Calculated properties

With r2SCAN+rVV10, we obtain for HfZrS6 (space group Pm) (at 300 K) a lattice thermal conductivity of 11 W/(m K), an isotopically pure lattice thermal conductivity of 11 W/(m K), a lattice thermal conductivity in 100 nm grains of 6.1 W/(m K), a lattice thermal diffusivity of 6.4 mm²/s, an isochoric heat capacity of 1.77 MJ/(m³ K) and a heat capacity weighted anharmonic linewidth percent of frequency of 1.2. With r2SCAN+rVV10, we obtain for WSeS (space group P-3m1) (at 300 K) a lattice thermal conductivity of 55 W/(m K), an isotopically pure lattice thermal conductivity of 59 W/(m K), a lattice thermal conductivity in 100 nm grains of 19 W/(m K), a lattice thermal diffusivity of 29 mm²/s, an isochoric heat capacity of 1.90 MJ/(m³ K) and a heat capacity weighted anharmonic linewidth percent of frequency of 0.18. With r2SCAN+rVV10, we obtain for As2P (space group C2/m) (T = 300 K) a lattice thermal conductivity (a) of 2.9 W/(m K), a lattice thermal conductivity (b) of 29 W/(m K) and a lattice thermal conductivity (c) of 3.7 W/(m K). With r2SCAN+rVV10, we obtain for Ba4BiAsO (space group I4mm) (at 300 K) a lattice thermal conductivity of 0.80 W/(m K), an isotopically pure lattice thermal conductivity of 0.80 W/(m K), a lattice thermal conductivity in 100 nm grains of 0.65 W/(m K), a lattice thermal diffusivity of 0.70 mm²/s, an isochoric heat capacity of 1.14 MJ/(m³ K) and a heat capacity weighted anharmonic linewidth percent of frequency of 5.7. Calculations on Ti2CrAl2CuS8 (space group Cm) (T = 600 K) with DFT (r2SCAN) yield a lattice thermal conductivity (a) of 3.9 W/(m K), a lattice thermal conductivity (b) of 3.9 W/(m K) and a lattice thermal conductivity (c) of 3.8 W/(m K). Calculations on KYP4O12 (space group C2/c) (at 300 K) with DFT (r2SCAN) yield a lattice thermal conductivity (a) of 1.4 W/(m K), a lattice thermal conductivity (b) of 1.3 W/(m K) and a lattice thermal conductivity (c) of 1.3 W/(m K). Calculations on Ti2Pt2InSb (space group I-42d) (at 600 K) with DFT (r2SCAN) yield a lattice thermal conductivity of 6.5 W/(m K), an isotopically pure lattice thermal conductivity of 6.5 W/(m K), a lattice thermal conductivity in 100 nm grains of 3.8 W/(m K), a lattice thermal diffusivity of 3.2 mm²/s, an isochoric heat capacity of 2.06 MJ/(m³ K) and a heat capacity weighted anharmonic linewidth percent of frequency of 1.3. With DFT (r2SCAN), we obtain for LaAuO3 (space group Pbcm) (at 300 K) a lattice thermal conductivity (a) of 6.5 W/(m K), a lattice thermal conductivity (b) of 6.8 W/(m K) and a lattice thermal conductivity (c) of 12 W/(m K). With r2SCAN+U, we obtain for NbSnTiO6 (space group P-31c) (T = 300 K) (remark: metallic, and in good metals electrons carry most of the heat; the lattice part leaves out scattering by electrons, so may be too high) a lattice thermal conductivity of 5.2 W/(m K), an isotopically pure lattice thermal conductivity of 5.2 W/(m K), a lattice thermal conductivity in 100 nm grains of 3.8 W/(m K), a lattice thermal diffusivity of 1.9 mm²/s, an isochoric heat capacity of 2.79 MJ/(m³ K) and a heat capacity weighted anharmonic linewidth percent of frequency of 3.6. With r2SCAN+rVV10, we obtain for Janus SnSeS (space group P3m1) (at 300 K) a lattice thermal conductivity (a) of 12 W/(m K), a lattice thermal conductivity (b) of 12 W/(m K) and a lattice thermal conductivity (c) of 1.9 W/(m K). With r2SCAN+U, we obtain for CrFeY2O6 (space group P21/c) (T = 600 K) a lattice thermal conductivity (a) of 3.4 W/(m K), a lattice thermal conductivity (b) of 3.3 W/(m K) and a lattice thermal conductivity (c) of 3.5 W/(m K). With r2SCAN+rVV10, we obtain for BeSiSb2 (space group I-42d) (T = 300 K) a lattice thermal conductivity (a) of 82 W/(m K), a lattice thermal conductivity (b) of 82 W/(m K) and a lattice thermal conductivity (c) of 77 W/(m K). With DFT (r2SCAN), we obtain for BeLi2SiO4 (space group C2221) (T = 300 K) a lattice thermal conductivity (a) of 13 W/(m K), a lattice thermal conductivity (b) of 14 W/(m K) and a lattice thermal conductivity (c) of 19 W/(m K). Calculations on MnCs2Te2 (space group Ibam) (T = 300 K) with r2SCAN+rVV10 yield a lattice thermal conductivity of 0.71 W/(m K), an isotopically pure lattice thermal conductivity of 0.71 W/(m K), a lattice thermal conductivity in 100 nm grains of 0.59 W/(m K), a lattice thermal diffusivity of 0.75 mm²/s, an isochoric heat capacity of 0.95 MJ/(m³ K) and a heat capacity weighted anharmonic linewidth percent of frequency of 3.1. Calculations on Cr2MnAg2S6 (space group C2/m) (T = 600 K) with DFT (r2SCAN) yield a lattice thermal conductivity (a) of 3.3 W/(m K), a lattice thermal conductivity (b) of 3.2 W/(m K) and a lattice thermal conductivity (c) of 1.8 W/(m K). With DFT (r2SCAN), we obtain for monoclinic Al2Y4O9 (T = 600 K) a lattice thermal conductivity (a) of 2.2 W/(m K), a lattice thermal conductivity (b) of 2.0 W/(m K) and a lattice thermal conductivity (c) of 1.8 W/(m K). Calculations on ZrSrGe2O7 (space group C2) (T = 600 K) with DFT (r2SCAN) yield a lattice thermal conductivity of 1.6 W/(m K), an isotopically pure lattice thermal conductivity of 1.6 W/(m K), a lattice thermal conductivity in 100 nm grains of 1.5 W/(m K), a lattice thermal diffusivity of 0.59 mm²/s, an isochoric heat capacity of 2.72 MJ/(m³ K) and a heat capacity weighted anharmonic linewidth percent of frequency of 7.2. Calculations on ZnMgSrF6 (space group P-31c) (T = 300 K) with DFT (r2SCAN) yield a lattice thermal conductivity (a) of 3.9 W/(m K), a lattice thermal conductivity (b) of 3.9 W/(m K) and a lattice thermal conductivity (c) of 3.1 W/(m K). With DFT (r2SCAN), we obtain for AgLa2P2O (space group C2/m) (T = 600 K) a lattice thermal conductivity (a) of 0.94 W/(m K), a lattice thermal conductivity (b) of 2.3 W/(m K) and a lattice thermal conductivity (c) of 1.2 W/(m K). With r2SCAN+U, we obtain for FeAuF6 (space group R-3) (at 300 K) a lattice thermal conductivity (a) of 5.4 W/(m K), a lattice thermal conductivity (b) of 5.4 W/(m K) and a lattice thermal conductivity (c) of 8.0 W/(m K). With r2SCAN+rVV10, we obtain for Bi3LaS6 (space group P21/m) (T = 600 K) a lattice thermal conductivity (a) of 0.67 W/(m K), a lattice thermal conductivity (b) of 1.3 W/(m K) and a lattice thermal conductivity (c) of 0.56 W/(m K). With DFT (r2SCAN), we obtain for Cu6GeMoS8 (space group P63mc) (T = 300 K) a lattice thermal conductivity of 6.2 W/(m K), an isotopically pure lattice thermal conductivity of 6.3 W/(m K), a lattice thermal conductivity in 100 nm grains of 2.6 W/(m K), a lattice thermal diffusivity of 3.1 mm²/s, an isochoric heat capacity of 1.98 MJ/(m³ K) and a heat capacity weighted anharmonic linewidth percent of frequency of 2.4. With DFT (r2SCAN), we obtain for ZnNaKP2O7 (space group P21/c) (T = 300 K) a lattice thermal conductivity (a) of 1.0 W/(m K), a lattice thermal conductivity (b) of 0.86 W/(m K) and a lattice thermal conductivity (c) of 0.72 W/(m K). Calculations on KCs2As (space group P63/mmc) (T = 300 K) with r2SCAN+rVV10 yield a lattice thermal conductivity (a) of 0.54 W/(m K), a lattice thermal conductivity (b) of 0.54 W/(m K) and a lattice thermal conductivity (c) of 0.58 W/(m K).